Calculations on an ordered alloy with Mg on 1 of 8 In sites in InP [F-43m] (neutral In7MgP8 cell of symmetry F-43m) with RPBE yield an average lattice parameter a referred to the host unit cell of 6.000 Å.